Compound & Symmetry & System & Functional & Calculated Eg [eV] \\
\hline
Y4SiGeTe2 & Imma & Imma order with 46% unlike pairs & GGA-PBEsol & 0.00 \\
Ga1 In2 Mg1 Sn2 & Ibam & - & HSE06 hybrid DFT & 0.00 \\